According to DFT-PBEsol, tungsten molybdenum oxide (WMoO6) in #99 (remark: without LO-TO splitting) has a highest phonon wavenumber at q = 0 (without LO–TO splitting) of 1009 cm-1.
At the DFT-PBEsol level, Ge2HfTiO6 in #107 (remark: without LO-TO splitting) shows a highest phonon wavenumber at q = 0 (without LO–TO splitting) of 846 cm-1.
According to DFT-r2SCAN, palmierite-type Sr3V2O8 (remark: without LO-TO splitting) has a highest phonon wavenumber at q = 0 (without LO–TO splitting) of 900 cm-1.
According to DFT-PBEsol, indium gallium aluminum antimonide (In2GaAlSb4) in #156 (+2.4% biaxial strain parallel to (0001), zero out-of-plane strain) (remark: without LO-TO splitting) has a highest phonon wavenumber at q = 0 (without LO–TO splitting) of 293 cm-1.